Computed values

With EAM (force field), we obtain for CoFe3Ni4 (P4/mmm) a lowest Γ-point phonon frequency excluding acoustic modes (imaginary reported as negative) of 80.01 cm^-1.